With DFT (LDA), we obtain for Cr1 Li2 O3 [No. 12] (remark: not the ground state) a ⟨d_NN⟩ (Cr site, 6-fold coordination) of 1.895 angstrom. With DFT (r2SCAN), we obtain for Hf2 N6 V1 Zr3 [No. 5] ([010] axis strained uniaxially by -1.5%) a volume per atom of 11.4 Å³ per atom. With PET-OMAD-S (machine-learned potential), we obtain for ordered Cd0.8Zn0.2Te [No. 44] ((001) biaxial strain, ε = -1%) a volume per atom of 32.7 Å³ per atom. With GFN1-xTB (tight binding), we obtain for an atomically thin sheet of As1 B1 (remark: without LO-TO splitting) a highest-frequency Γ mode without LO–TO splitting of 852 cm-1. With DFT-PBE, we obtain for Cs2 Fe1 Mn1 S4 [No. 44] (remark: not the ground state) a net magnetization of 0.53 μB per atom. With PET-OMat-S (machine-learned potential), we obtain for TiRu3Al2 [P-3m1] a formation energy per atom of -0.71 eV atom⁻¹. Calculations on Al2 Ga2 Lu1 O12 Sc3 [No. 146] with r2SCANh yield a calculated min. direct gap of 5.968 eV. With revPBE, we obtain for Mn2 Nb2 Sc1 Ta1 [No. 44] (5 GPa) a density of states N(E) averaged over approximately E_F ± 0.2 eV of 0.724 states/eV per atom.